Calculated properties

We ran r2SCAN on an In atom (bonded to 5 O; 3.33 Å from the defect) at interstitial H (charge -1; as a hydroxyl; nearest metals Ga at 2.4 Å, Zn at 2.8 Å, In at 2.9 Å, Ga at 3.0 Å and Ga at 3.2 Å) in InGaZnO$_4$ (amorphous, low density, 5.24 g/cm³) (remark: not checked against measurements; a learned potential made the glass; it may ionize in a larger cell; metals trap two of the electrons, and in HSE06 such forms are almost never as stable as charge +1; includes a lasting rearrangement of the glass; without the cell's charged background, about 0.2 eV higher per unit of positive charge; with the core hole its sign may differ) and found that its initial-state In 1s core-level binding energy shift relative to the In average in the defect-free film is -0.50 eV and its change in the atom's initial-state In 1s binding energy on introducing the defect is 0.00 eV.
When an In atom (bonded to 5 O; to 6 O without the defect; 2.31 Å from the defect) at an O vacancy (charge 0; the missing O was bonded to 1 In and 3 Zn; nearest metals Zn at 1.4 Å, Zn at 1.8 Å, Zn at 1.9 Å, In at 2.3 Å and Zn at 3.0 Å) in amorphous InZnO_x (In/Zn = 1/1) is calculated with r2SCAN (remark: not checked against measurements; a learned potential made the glass; with the core hole its sign may differ), the initial-state In 1s core-level binding energy shift relative to the In average in the defect-free film is -0.06 eV and the change in the atom's initial-state In 1s binding energy on introducing the defect is 0.27 eV.
When an In atom (bonded to 5 O; 3.85 Å from the defect) at an O vacancy (charge +2; the missing O was bonded to 3 In and 1 Ga; nearest metals Ga at 2.1 Å, In at 2.5 Å, In at 2.5 Å, In at 2.6 Å and Zn at 2.8 Å) in amorphous In-Ga-Zn oxide (In:Ga:Zn = 4:1:1) is calculated with r2SCAN (remark: not checked against measurements; a learned potential made the glass; without the cell's charged background, about 0.2 eV higher per unit of positive charge; with the core hole its sign may differ), the initial-state In 1s core-level binding energy shift relative to the In average in the defect-free film is 0.34 eV and the change in the atom's initial-state In 1s binding energy on introducing the defect is 0.34 eV.
When an In atom (bonded to 6 O; 3.83 Å from the defect) at interstitial H (charge -1; as H on metal; nearest metals Zn at 1.7 Å, Zn at 1.8 Å, Zn at 2.7 Å, Zn at 3.1 Å and Zn at 3.2 Å) in a-In–Ga–Zn–O with cation ratio In:Ga:Zn = 5:1:6 is calculated with r2SCAN (remark: not checked against measurements; a learned potential made the glass; usually not the lowest form at this charge; without the cell's charged background, about 0.2 eV higher per unit of positive charge; with the core hole its sign may differ), the initial-state In 1s core-level binding energy shift relative to the In average in the defect-free film is -0.56 eV and the change in the atom's initial-state In 1s binding energy on introducing the defect is -0.08 eV.
We ran r2SCAN on an In atom (bonded to 6 O; 3.75 Å from the defect) at interstitial H (charge -1; as H on metal; nearest metals Zn at 1.6 Å, In at 2.0 Å, Zn at 2.8 Å, Zn at 3.5 Å and Zn at 3.6 Å) in a-In–Ga–Zn–O with cation ratio In:Ga:Zn = 2:1:2 (remark: not checked against measurements; a learned potential made the glass; usually not the lowest form at this charge; without the cell's charged background, about 0.2 eV higher per unit of positive charge; with the core hole its sign may differ) and found that its initial-state In 1s core-level binding energy shift relative to the In average in the defect-free film is -0.57 eV and its change in the atom's initial-state In 1s binding energy on introducing the defect is 0.03 eV.
We ran r2SCAN on an In atom (bonded to 6 O; 2.87 Å from the defect) at interstitial H (charge +1; as a hydroxyl; nearest metals In at 2.9 Å, In at 2.9 Å, In at 2.9 Å, In at 3.1 Å and In at 3.1 Å) in amorphous In$_2$O$_3$ (remark: not checked against measurements; a learned potential made the glass; without the cell's charged background, about 0.2 eV higher per unit of positive charge; with the core hole its sign may differ) and found that its initial-state In 1s core-level binding energy shift relative to the In average in the defect-free film is 0.23 eV and its change in the atom's initial-state In 1s binding energy on introducing the defect is 0.11 eV.
When an In atom (bonded to 4 O; to 5 O without the defect; 2.40 Å from the defect) at an O vacancy holding two H (charge 0; as two H on metals; the missing O was bonded to 2 In and 2 Zn; nearest metals Zn at 1.9 Å, Zn at 2.3 Å, In at 2.4 Å, In at 2.6 Å and Zn at 2.7 Å) in amorphous InZnO_x (In/Zn = 1/3) is calculated with r2SCAN (remark: not checked against measurements; a learned potential made the glass; includes a lasting rearrangement of the glass; with the core hole its sign may differ), the initial-state In 1s core-level binding energy shift relative to the In average in the defect-free film is 0.09 eV and the change in the atom's initial-state In 1s binding energy on introducing the defect is 0.21 eV.
When an In atom (bonded to 5 O; 3.54 Å from the defect) at an O vacancy (charge 0; the missing O was bonded to 2 In and 1 Zn; nearest metals In at 1.3 Å, In at 2.2 Å, Zn at 2.8 Å, Ga at 3.2 Å and In at 3.5 Å) in a-In–Ga–Zn–O with cation ratio In:Ga:Zn = 3:1:1 is calculated with r2SCAN (remark: not checked against measurements; a learned potential made the glass; includes a lasting rearrangement of the glass; with the core hole its sign may differ), the initial-state In 1s core-level binding energy shift relative to the In average in the defect-free film is -0.27 eV and the change in the atom's initial-state In 1s binding energy on introducing the defect is -0.15 eV.
When an In atom (bonded to 6 O; 2.58 Å from the defect) at an O vacancy holding two H (charge +2; as one H on metal and a hydroxyl; the missing O was bonded to 3 In and 1 Zn; nearest metals In at 2.0 Å, Zn at 2.1 Å, In at 2.3 Å, In at 2.7 Å and Ga at 3.1 Å) in a-In–Ga–Zn–O with cation ratio In:Ga:Zn = 4:2:3 is calculated with r2SCAN (remark: not checked against measurements; a learned potential made the glass; without the cell's charged background, about 0.2 eV higher per unit of positive charge; with the core hole its sign may differ), the initial-state In 1s core-level binding energy shift relative to the In average in the defect-free film is 0.29 eV and the change in the atom's initial-state In 1s binding energy on introducing the defect is 0.62 eV.
When an In atom (bonded to 6 O; 2.96 Å from the defect) at interstitial H (charge +1; as a hydroxyl; nearest metals Ga at 2.3 Å, In at 2.4 Å, Ga at 2.5 Å, Ga at 2.8 Å and In at 3.0 Å) in a-In–Ga–Zn–O with cation ratio In:Ga:Zn = 2:1:1 is calculated with r2SCAN (remark: not checked against measurements; a learned potential made the glass; without the cell's charged background, about 0.2 eV higher per unit of positive charge; with the core hole its sign may differ), the initial-state In 1s core-level binding energy shift relative to the In average in the defect-free film is -0.85 eV and the change in the atom's initial-state In 1s binding energy on introducing the defect is 0.02 eV.
We ran r2SCAN on an In atom (with a share of the trapped electrons; neighbours O at 2.15, 2.16, 2.35 and 2.35 Å; nearest metal Zn at 2.96 Å; 1.63 Å from the defect) at an O vacancy holding one H (charge -1; as H on metal; the missing O was bonded to 1 Ga and 2 Zn; nearest metals In at 1.6 Å, In at 1.8 Å, Zn at 1.9 Å, Zn at 3.5 Å and In at 3.6 Å) in a-In–Ga–Zn–O with cation ratio In:Ga:Zn = 5:1:3 (remark: not checked against measurements; a learned potential made the glass; it may ionize in a larger cell; metals trap two of the electrons, and in HSE06 such forms are almost never as stable as charge +1; without the cell's charged background, about 0.2 eV higher per unit of positive charge; with the core hole its sign may differ) and found that its initial-state In 1s core-level binding energy shift relative to the In average in the defect-free film is 0.28 eV and its change in the atom's initial-state In 1s binding energy on introducing the defect is 0.35 eV.
When an In atom (bonded to 5 O and 1 H; to 6 O without the defect; 2.34 Å from the defect) at an O vacancy holding one H (charge +1; as H on metal; the missing O was bonded to 4 In; nearest metals In at 2.0 Å, In at 2.3 Å, In at 2.4 Å, In at 2.4 Å and In at 3.4 Å) in a-In–Ga–Zn–O with cation ratio In:Ga:Zn = 3:1:2 is calculated with r2SCAN (remark: not checked against measurements; a learned potential made the glass; the structure isn't a minimum in HSE06; includes a lasting rearrangement of the glass; without the cell's charged background, about 0.2 eV higher per unit of positive charge; with the core hole its sign may differ), the initial-state In 1s core-level binding energy shift relative to the In average in the defect-free film is 0.41 eV and the change in the atom's initial-state In 1s binding energy on introducing the defect is 0.19 eV.
When an In atom (bonded to 5 O; to 6 O without the defect; 2.41 Å from the defect) at an O vacancy holding one H (charge -1; as H on metal; the missing O was bonded to 2 In and 2 Ga; nearest metals Ga at 2.0 Å, In at 2.2 Å, In at 2.4 Å, Ga at 2.5 Å and Ga at 3.3 Å) in amorphous InGaO_x (In/Ga = 3/1) is calculated with r2SCAN (remark: not checked against measurements; a learned potential made the glass; it may ionize in a larger cell; metals trap two of the electrons, and in HSE06 such forms are almost never as stable as charge +1; includes a lasting rearrangement of the glass; without the cell's charged background, about 0.2 eV higher per unit of positive charge; with the core hole its sign may differ), the initial-state In 1s core-level binding energy shift relative to the In average in the defect-free film is 0.42 eV and the change in the atom's initial-state In 1s binding energy on introducing the defect is 0.38 eV.
We ran r2SCAN on an In atom (bonded to 6 O; 2.73 Å from the defect) at interstitial H (charge -1; as a hydroxyl; nearest metals Ga at 2.6 Å, In at 2.6 Å, In at 2.6 Å, In at 2.7 Å and In at 3.2 Å) in amorphous InGaO_x (In/Ga = 1/1) (remark: not checked against measurements; a learned potential made the glass; it may ionize in a larger cell; metals trap two of the electrons, and in HSE06 such forms are almost never as stable as charge +1; without the cell's charged background, about 0.2 eV higher per unit of positive charge; with the core hole its sign may differ) and found that its initial-state In 1s core-level binding energy shift relative to the In average in the defect-free film is -0.40 eV and its change in the atom's initial-state In 1s binding energy on introducing the defect is -0.41 eV.
When an In atom (bonded to 5 O; 3.52 Å from the defect) at an O vacancy (charge +2; the missing O was bonded to 1 In and 2 Ga; nearest metals Ga at 2.0 Å, In at 2.4 Å, Ga at 2.6 Å, Zn at 2.6 Å and In at 3.2 Å) in a-In–Ga–Zn–O with cation ratio In:Ga:Zn = 1:2:1 is calculated with r2SCAN (remark: not checked against measurements; a learned potential made the glass; includes a lasting rearrangement of the glass; without the cell's charged background, about 0.2 eV higher per unit of positive charge; with the core hole its sign may differ), the initial-state In 1s core-level binding energy shift relative to the In average in the defect-free film is 0.27 eV and the change in the atom's initial-state In 1s binding energy on introducing the defect is -0.01 eV.
We ran r2SCAN on an In atom (bonded to 6 O; 3.96 Å from the defect) at an O vacancy holding one H (charge +1; as H on metal; the missing O was bonded to 4 In and 1 Zn; nearest metals Zn at 1.9 Å, In at 2.4 Å, In at 2.6 Å, In at 2.8 Å and In at 2.8 Å) in amorphous InZnO_x (In/Zn = 5/1) (remark: not checked against measurements; a learned potential made the glass; without the cell's charged background, about 0.2 eV higher per unit of positive charge; with the core hole its sign may differ) and found that its initial-state In 1s core-level binding energy shift relative to the In average in the defect-free film is -0.48 eV and its change in the atom's initial-state In 1s binding energy on introducing the defect is -0.07 eV.
We ran r2SCAN on an In atom (bonded to 5 O; 2.34 Å from the defect) at an O vacancy (charge +2; the missing O was bonded to 2 In and 1 Zn; nearest metals In at 2.3 Å, In at 2.6 Å, Zn at 2.8 Å, Ga at 2.9 Å and Ga at 3.4 Å) in a-In–Ga–Zn–O with cation ratio In:Ga:Zn = 3:2:1 (remark: not checked against measurements; a learned potential made the glass; without the cell's charged background, about 0.2 eV higher per unit of positive charge; with the core hole its sign may differ) and found that its initial-state In 1s core-level binding energy shift relative to the In average in the defect-free film is 0.92 eV and its change in the atom's initial-state In 1s binding energy on introducing the defect is 0.42 eV.
We ran r2SCAN on an In atom (bonded to 5 O; 3.14 Å from the defect) at an O vacancy holding one H (charge +1; as H on metal; the missing O was bonded to 2 In and 1 Ga; nearest metals In at 1.9 Å, In at 2.1 Å, Ga at 2.6 Å, Ga at 3.1 Å and Ga at 3.3 Å) in amorphous InGaO_x (In/Ga = 2/1) (remark: not checked against measurements; a learned potential made the glass; without the cell's charged background, about 0.2 eV higher per unit of positive charge; with the core hole its sign may differ) and found that its initial-state In 1s core-level binding energy shift relative to the In average in the defect-free film is -0.30 eV and its change in the atom's initial-state In 1s binding energy on introducing the defect is -0.04 eV.
We ran r2SCAN on an In atom (neighbours O at 2.13, 2.16, 2.26, 2.41 and 2.44 Å; H at 1.89 Å; nearest metal In at 3.25 Å; 1.89 Å from the defect) at interstitial H (charge -1; as H on metal; nearest metals In at 1.9 Å, In at 2.0 Å, Zn at 2.5 Å, Ga at 2.7 Å and Zn at 3.1 Å) in a-In–Ga–Zn–O with cation ratio In:Ga:Zn = 2:2:1 (remark: not checked against measurements; a learned potential made the glass; usually not the lowest form at this charge; includes a lasting rearrangement of the glass; without the cell's charged background, about 0.2 eV higher per unit of positive charge; with the core hole its sign may differ) and found that its initial-state In 1s core-level binding energy shift relative to the In average in the defect-free film is 0.67 eV and its change in the atom's initial-state In 1s binding energy on introducing the defect is 0.34 eV.
We ran r2SCAN on an In atom (bonded to 6 O; to 5 O without the defect; 3.75 Å from the defect) at interstitial H (charge -1; as H on metal; nearest metals In at 1.8 Å, Ga at 1.9 Å, Ga at 3.2 Å, In at 3.3 Å and Ga at 3.7 Å) in amorphous InGaO_x (In/Ga = 1/2) (remark: not checked against measurements; a learned potential made the glass; usually not the lowest form at this charge; without the cell's charged background, about 0.2 eV higher per unit of positive charge; with the core hole its sign may differ) and found that its initial-state In 1s core-level binding energy shift relative to the In average in the defect-free film is -0.29 eV and its change in the atom's initial-state In 1s binding energy on introducing the defect is -0.14 eV.